Compound	Symmetry	Functional	Result
tetragonal WIr	P4/mmm, #123	DFT (LDA)	enthalpy of formation -0.3 eV atom⁻¹
monoclinic CdHgVO₄	Cm, #8	mTASK	magnetic moment per atom 0.1 μB/atom